Simulation summary

| Formula | Symmetry | System | Functional | Remark | Result |
|---|---|---|---|---|---|
| Al1 Ba2 Zn1 | Imm2, No. 44 | -0.75% biaxial strain in the (100) plane | r2SCAN+SOC | doubtful: the k-mesh, or the interpolation on it, may be too coarse | electronic DOS in a window of about ±0.2 eV centered on the Fermi energy 0.735 states/eV per atom; mean carrier speed at the Fermi energy 3.819 10⁵ m/s |
| Au4 Ge3 La1 | P4/mmm, No. 123 | - | BLYP | doubtful: it includes the strain energy of another functional's geometry | E<sub>form</sub> -0.21 eV/atom |